DFT results

- Ba2CaNpS6 [P21/c]: r²SCAN+rVV10 electron band mass 3.00 m₀
- Br6PbSn2 [R-3m]: r²SCAN+rVV10 energy separation ΔE to the next valence band 0.14 eV
- MnNbRhRu [F-43m]: DFT (r2SCAN) magnetic moment 1.23 μB/atom
- C9H10BF3N3P [P21]: r²SCAN+rVV10 hole effective mass along the a axis 2.5 m₀, hole eff. mass (b direction) 7.6 m₀
- KMnS3Sc [Cmcm]: DFT (r2SCAN) electron band mass 1.80 m₀
- BeKP [C2/m]: DFT (r2SCAN) electric field gradient (EFG) Vzz at potassium nuclei 0.82 ×10²¹ V/m², EFG asymmetry (K) 0.84, absolute value of eQV_zz/h at the potassium nucleus 1.20 MHz, highest ν_NQR(K) 0.664 MHz, electric field gradient (EFG) Vzz at beryllium nuclei 0.90 ×10²¹ V/m², EFG asymmetry (Be) 0.22
- Ag2NpS4Tl2 [C2/m]: DFT (r2SCAN) local magnetic moment on Np 2.99 Bohr magnetons
- CrInPd6 [P4/mmm]: DFT (r2SCAN) average volume per atom 15.4 Å^3/atom
- Nb3AuGa2 [Cmmm]: DFT (r2SCAN) heat of formation -0.29 eV per atom
- Pt4Sc3Sn4 [Immm]: DFT (r2SCAN) electronic density of states at the Fermi level N(EF) 0.41 per eV per atom
- Ga12ScY3 [P4/mmm]: DFT (r2SCAN) unscreened free-carrier plasma energy ħω_p 6.53 eV, lowest of the three principal unscreened plasma energies 6.39 eV, lowest plasmon energy 14.30 eV, plasmonic quality factor −ε1/ε2 at 633 nm 0.35, solar absorptivity of the opaque material 29 %, fraction of daylight transmitted by a 10-nm-thick film 12 %
- CdCoGd4 [F-43m]: DFT (r2SCAN) Gd 5d PDOS per atom integrated over occupied states 2.3, centre of gravity of the occupied Gd 5d states with respect to the Fermi energy -1.45 eV, Gd 4f PDOS per atom integrated over occupied states 7.0, centre of gravity of the occupied Gd 4f states with respect to the Fermi energy -5.41 eV, Co 3d PDOS per atom integrated over occupied states 7.9, centre of gravity of the occupied Co 3d states with respect to the Fermi energy -1.84 eV